Calculated properties

crystal & space group & functional & m$_{e}$* [m_e] \\
\hline
monoclinic Na$_{3}$UPu$_{2}$S$_{6}$ & C2/m & r2SCAN meta-GGA & 6.00 \\
monoclinic Y$_{3}$In$_{5}$S$_{12}$ & P2$_{1}$/m & r2SCAN meta-GGA & 0.90 \\